DFT results

With rev-vdW-DF2, we obtain for the reaction MoF$_5$(gas) + 5/3 NH$_3$(gas) ⟶ Mo(solid) + 5/6 N$_2$(gas) + 5 HF(gas) (remark: this method missed its lab check, putting depositions too far uphill) a ΔE$_{rxn}$ (electronic) of 2.03 eV, a Gibbs free energy change at 200 °C for gaseous reactants and products each at 1 bar of -0.03 eV, a Gibbs free energy change at 300 °C for gaseous reactants and products each at 1 bar of -0.41 eV and a Gibbs free energy change at 400 °C for gaseous reactants and products each at 1 bar of -0.81 eV. With optB88-vdW//rev-vdW-DF2, we obtain for deposition of solid Ru from gaseous Ru(CH$_2$CHCHCH$_2$)(CO)$_3$ and HCOOH by Ru(CH$_2$CHCHCH$_2$)(CO)$_3$ + 4 HCOOH → Ru + 11 CO + 7 H$_2$, with all other species gaseous (remark: this method missed its lab check, putting depositions too far uphill) a ΔE$_{rxn}$ (electronic) of 11.41 eV, a Gibbs free energy change at 200 °C for gaseous reactants and products each at 1 bar of 0.89 eV, a Gibbs free energy change at 300 °C for gaseous reactants and products each at 1 bar of -0.89 eV and a Gibbs free energy change at 400 °C for gaseous reactants and products each at 1 bar of -2.69 eV.